Computed values

the aqueous cleavage of the Si-O bond of Si(CH3)(OH)2-OSiH3 (a cluster model of a low-k organosilicate) by acid hydrolysis with H3O⁺, 3 further explicit waters, etchant at 1 mol/L, associative path; ωB97M-V/C-PCM//B3LYP-D4 (remark: this method missed its lab check; probably too high, as the hydronium must stay beside the bond); Gibbs energy of the reactant complex relative to the separated reactants (25 °C): 30.5 kJ/mol; Gibbs energy of the first transition state relative to the separated reactants (Si-O forms and 2 H transfers, 25 °C): 86.5 kJ/mol; Gibbs energy of the intermediate relative to the separated reactants (adduct, 25 °C): 84.9 kJ/mol; Gibbs energy of the second transition state relative to the separated reactants (Si-O breaks and H transfer, 25 °C): 86.9 kJ/mol; Gibbs energy of the product complex relative to the separated reactants (25 °C): 41.8 kJ/mol
OH⁻ attack on a Ga(OH)$_2$(H$_2$O)-SbH$_2$ cluster representing GaSb with Ga–Sb bond rupture in aqueous medium, 3 further explicit waters, etchant at 1 mol/L, hydrolysis; LC-ωPBE-D3(BJ)/SMD//B3LYP-D4 (remark: this method missed its lab check; includes the metal's uptake of water; the metal may hold too few waters); Gibbs energy of the reactant complex relative to the separated reactants (25 °C): -43.8 kJ/mol; Gibbs energy of the first transition state relative to the separated reactants (Ga-O forms and Ga-Sb breaks, 25 °C): 34.9 kJ/mol; Gibbs energy of the intermediate relative to the separated reactants (with the bond broken and no new group other than water on the metal, 25 °C): 17.8 kJ/mol; Gibbs energy of the second transition state relative to the separated reactants (H transfer, 25 °C): 28.9 kJ/mol; Gibbs energy of the product complex relative to the separated reactants (25 °C): -44.0 kJ/mol
Si–O bond-breaking step in the wet etching of SiO$_2$ (modeled by the Si(OH)F$_2$-OSiH$_3$ cluster) by CH3COOH(aq), 3 further explicit waters, etchant at 1 mol/L, associative path; r2SCAN-D4/SMD//B3LYP-D4 (remark: this method missed its lab check); Gibbs energy of the reactant complex relative to the separated reactants (25 °C): 8.0 kJ/mol; Gibbs energy of the intermediate relative to the separated reactants (adduct, 25 °C): 33.0 kJ/mol; Gibbs energy of the second transition state relative to the separated reactants (Si-O breaks and 2 H transfers, 25 °C): 71.4 kJ/mol; Gibbs energy of the product complex relative to the separated reactants (25 °C): 44.1 kJ/mol
aqueous-phase reaction in which H$_2$O$_2$ oxidizes the Ge-H bond of a GeH$_2$(SiH$_3$)-H cluster used to model SiGe, 3 further explicit waters, etchant at 1 mol/L, one-step oxidation; PBE0-D3(BJ)/SMD//B3LYP-D4 (remark: this method missed its lab check); Gibbs energy of the reactant complex relative to the separated reactants (25 °C): 28.5 kJ/mol; Gibbs energy of the transition state relative to the separated reactants (Ge-O forms, H-O forms, Ge-H breaks, O-O breaks and 4 H transfers, 25 °C): 131.5 kJ/mol; Gibbs energy of the product complex relative to the separated reactants (25 °C): -336.1 kJ/mol
aqueous cleavage of the Si-Si bond of Si(OSiH3)(SiH3)2-SiH3 (a cluster model of silicon under its native oxide) by F⁻, 3 further explicit waters, etchant at 1 mol/L, associative path; ωB97M-V/C-PCM//B3LYP-D4 (remark: this method missed its lab check); Gibbs energy of the reactant complex relative to the separated reactants (25 °C): 23.0 kJ/mol; Gibbs energy of the first transition state relative to the separated reactants (Si-F forms, 25 °C): 47.2 kJ/mol; Gibbs energy of the first intermediate relative to the separated reactants (adduct, 25 °C): 30.8 kJ/mol; Gibbs energy of the second intermediate relative to the separated reactants (with the bond broken and a new group on the center, 25 °C): 56.8 kJ/mol; Gibbs energy of the third transition state relative to the separated reactants (2 H transfers, 25 °C): 83.5 kJ/mol; Gibbs energy of the product complex relative to the separated reactants (25 °C): -64.7 kJ/mol
aqueous cleavage of the Ti-N bond of Ti(OOH)(OH)2-NHTi(OH)3 (a cluster model of titanium nitride in peroxide) by HF, 3 further explicit waters, etchant at 1 mol/L, a path on which the metal first binds the new group; ωB97M-V/SMD//B3LYP-D4 (remark: this method missed its lab check; includes the metal's uptake of water; the metal may hold too few waters; forms with a further bridge, which can be much lower, were left out); Gibbs energy of the reactant complex relative to the separated reactants (25 °C): 9.8 kJ/mol; Gibbs energy of the first transition state relative to the separated reactants (Ti-F forms and H transfer, 25 °C): 17.3 kJ/mol; Gibbs energy of the intermediate relative to the separated reactants (with the bond whole and a new group other than water on the metal, 25 °C): -39.0 kJ/mol; Gibbs energy of the second transition state relative to the separated reactants (Ti-N breaks, 25 °C): -5.8 kJ/mol; Gibbs energy of the product complex relative to the separated reactants (25 °C): -72.1 kJ/mol
reaction [Al(OH)$_3$–NH$_2$]⁻(aq) + OH⁻(aq) (Al–N cleavage, cluster model of AlN in base), 3 further explicit waters, etchant at 1 mol/L, hydrolysis; DLPNO-CCSD(T)/CBS//B3LYP-D4 plus ωB97M-V/SMD solvation (remark: this method missed its lab check; continuum solvation is poor at so high a charge; includes the metal's uptake of water; the metal may hold too few waters); Gibbs energy of the reactant complex relative to the separated reactants (25 °C): -7.4 kJ/mol; Gibbs energy of the transition state relative to the separated reactants (Al-N breaks, 25 °C): -0.3 kJ/mol; Gibbs energy of the product complex relative to the separated reactants (25 °C): -24.3 kJ/mol
the aqueous cleavage of the Hf-O bond of Hf(OH)3-OHf(OH)3 (a cluster model of HfO2) by HO2⁻ (keeping its O-O bond), 3 further explicit waters, etchant at 1 mol/L, a path on which the metal first binds the new group; ωB97M-V/SMD//B3LYP-D4 (remark: this method missed its lab check; includes the metal's uptake of water; the metal may hold too few waters; forms with a further bridge, which can be much lower, were left out); Gibbs energy of the reactant complex relative to the separated reactants (25 °C): -114.4 kJ/mol; Gibbs energy of the first intermediate relative to the separated reactants (with the bond whole and a new group other than water on the metal, 25 °C): -148.7 kJ/mol; Gibbs energy of the second intermediate relative to the separated reactants (with the bond whole and a new group other than water on the metal, 25 °C): -150.2 kJ/mol; Gibbs energy of the third transition state relative to the separated reactants (Hf-O breaks, 25 °C): -90.0 kJ/mol; Gibbs energy of the product complex relative to the separated reactants (25 °C): -100.9 kJ/mol
neutral aqueous hydrolysis of Al(OH)$_2$(H$_2$O)–SbH$_2$ (a cluster mimicking AlSb) at the Al–Sb bond, 3 further explicit waters, in pure water, hydrolysis; ωB97M-V/SMD//B3LYP-D4 (remark: this method missed its lab check; includes the metal's uptake of water; the metal may hold too few waters); Gibbs energy of the reactant complex relative to the separated reactants (25 °C): -10.2 kJ/mol; Gibbs energy of the first transition state relative to the separated reactants (Al-Sb breaks, 25 °C): 9.3 kJ/mol; Gibbs energy of the intermediate relative to the separated reactants (with the bond broken and no new group other than water on the metal, 25 °C): 1.4 kJ/mol; Gibbs energy of the second transition state relative to the separated reactants (H transfer, 25 °C): 7.1 kJ/mol; Gibbs energy of the product complex relative to the separated reactants (25 °C): -76.3 kJ/mol
the aqueous cleavage of the Si-O bond of Si(OSiH3)2(NH2)-OSiH3 (a cluster model of silicon oxynitride) by OH⁻, 3 further explicit waters, etchant at 1 mol/L, associative path; ωB97M-V/SMD//B3LYP-D4 (remark: this method missed its lab check); Gibbs energy of the reactant complex relative to the separated reactants (25 °C): 37.6 kJ/mol; Gibbs energy of the first transition state relative to the separated reactants (Si-O forms, 25 °C): 44.8 kJ/mol; Gibbs energy of the intermediate relative to the separated reactants (adduct, 25 °C): -2.3 kJ/mol; Gibbs energy of the second transition state relative to the separated reactants (Si-O breaks, 25 °C): 27.4 kJ/mol; Gibbs energy of the product complex relative to the separated reactants (25 °C): -25.0 kJ/mol
aqueous oxidation of the Si-Si bond of Si(SiH3)2(OH)-SiH3 (a cluster model of silicon) by peracetic acid with HF, 3 further explicit waters, etchant at 1 mol/L, its parts already together, multistep oxidation; ωB97M-V/SMD//B3LYP-D4 (remark: this method missed its lab check); Gibbs energy of the reactant complex relative to the separated reactants (25 °C): 20.7 kJ/mol; Gibbs energy of the first transition state relative to the separated reactants (Si-O forms and H transfer, 25 °C): 87.9 kJ/mol; Gibbs energy of the intermediate relative to the separated reactants (adduct, 25 °C): 78.2 kJ/mol; Gibbs energy of the second transition state relative to the separated reactants (Si-O forms, Si-Si breaks and O-O breaks, 25 °C): 87.5 kJ/mol; Gibbs energy of the product complex relative to the separated reactants (25 °C): -505.4 kJ/mol
cleavage of the Si–H bond in the silicon cluster model Si(SiH$_3$)$_3$–H by HCl in aqueous solution, 3 further explicit waters, etchant at 1 mol/L, its parts already together, direct path with no adduct; DLPNO-CCSD(T)/CBS//B3LYP-D4 plus ωB97M-V/SMD solvation (remark: this method missed its lab check); Gibbs energy of the reactant complex relative to the separated reactants (25 °C): 31.7 kJ/mol; Gibbs energy of the transition state relative to the separated reactants (Si-Cl forms, Si-H breaks and H transfer, 25 °C): 107.1 kJ/mol; Gibbs energy of the product complex relative to the separated reactants (25 °C): -9.4 kJ/mol
aqueous Si(OH)$_3$-CH(SiH$_3$)$_2$ + OH⁻ reaction (Si-C bond broken, SiC or SiCO cluster model), 3 further explicit waters, etchant at 1 mol/L, associative path; r2SCAN-D4/SMD//B3LYP-D4 (remark: this method missed its lab check); Gibbs energy of the reactant complex relative to the separated reactants (25 °C): -18.2 kJ/mol; Gibbs energy of the first transition state relative to the separated reactants (Si-O forms, 25 °C): 41.0 kJ/mol; Gibbs energy of the intermediate relative to the separated reactants (adduct, 25 °C): 21.9 kJ/mol; Gibbs energy of the second transition state relative to the separated reactants (Si-C breaks and H transfer, 25 °C): 59.2 kJ/mol; Gibbs energy of the product complex relative to the separated reactants (25 °C): -93.3 kJ/mol
Si-O bond-breaking step in wet etching of low-k SiCOH (modeled by the Si(CH$_3$)(OH)$_2$-OSi(OH)$_3$ cluster) by aqueous HF$_2$⁻, 3 further explicit waters, etchant at 1 mol/L, associative path; LC-ωPBE-D3(BJ)/SMD//B3LYP-D4 (remark: this method missed its lab check); Gibbs energy of the reactant complex relative to the separated reactants (25 °C): 3.4 kJ/mol; Gibbs energy of the first transition state relative to the separated reactants (Si-F forms and H transfer, 25 °C): 51.2 kJ/mol; Gibbs energy of the first intermediate relative to the separated reactants (adduct, 25 °C): 49.8 kJ/mol; Gibbs energy of the second intermediate relative to the separated reactants (adduct, 25 °C): 49.3 kJ/mol; Gibbs energy of the third transition state relative to the separated reactants (Si-O breaks, 25 °C): 54.0 kJ/mol; Gibbs energy of the product complex relative to the separated reactants (25 °C): 10.5 kJ/mol
aqueous cleavage of the Si-H bond of Si-H at a corner of a ten-atom cage cut from silicon and capped with H, as on a (111) face (a cluster model of silicon) by water, 3 further explicit waters, in pure water, associative path; PBE0-D3(BJ)/SMD//B3LYP-D4 (remark: this method missed its lab check); Gibbs energy of the reactant complex relative to the separated reactants (25 °C): 16.8 kJ/mol; Gibbs energy of the intermediate relative to the separated reactants (adduct, 25 °C): 111.6 kJ/mol; Gibbs energy of the second transition state relative to the separated reactants (Si-H breaks and 2 H transfers, 25 °C): 135.1 kJ/mol; Gibbs energy of the product complex relative to the separated reactants (25 °C): -18.4 kJ/mol
the aqueous cleavage of the Ta-O bond of TaO(OH)2-OTaO(OH)2 (a cluster model of Ta2O5) by HF2⁻ with NH4⁺, 3 further explicit waters, etchant at 1 mol/L, its parts already together, a path on which the metal first binds the new group; LC-ωPBE-D3(BJ)/SMD//B3LYP-D4 (remark: this method missed its lab check; includes the metal's uptake of water; the metal may hold too few waters; forms with a further bridge, which can be much lower, were left out); Gibbs energy of the reactant complex relative to the separated reactants (25 °C): -47.1 kJ/mol; Gibbs energy of the first transition state relative to the separated reactants (Ta-F forms, 25 °C): -39.3 kJ/mol; Gibbs energy of the first intermediate relative to the separated reactants (with the bond whole and a new group other than water on the metal, 25 °C): -108.5 kJ/mol; Gibbs energy of the second transition state relative to the separated reactants (Ta-F forms, 25 °C): -86.7 kJ/mol; Gibbs energy of the second intermediate relative to the separated reactants (with the bond whole and a new group other than water on the metal, 25 °C): -158.5 kJ/mol; Gibbs energy of the third transition state relative to the separated reactants (3 H transfers, 25 °C): -102.9 kJ/mol